compound & space group & system & functional & remark & γ_surf [J/m²] \\
\hline
hexagonal Cu2Mg3PdY3 & P-62m & (10-10) face, d_slab = 12.8 Å & vdW-DF2 & doubtful: it includes the strain energy of another functional's geometry & 1.2 \\
monoclinic Al5As2P3 & C2 & (100) face, d_slab = 8.8 Å & HISS & doubtful: it includes the strain energy of another functional's geometry & 1.7 \\
rhombohedral Br6Cs2HgSn & R-3 & (10-10) face, d_slab = 9.2 Å & GGA-PBEsol & doubtful: the cells may differ in a second way, such as a distortion that only some of them made, so their differences needn't come from the stated change & 0.1 \\
trigonal CoCu4Ni & P3m1 & (11-20) face, d_slab = 7.5 Å & BEEF-vdW & doubtful: it includes the strain energy of another functional's geometry & 1.7 \\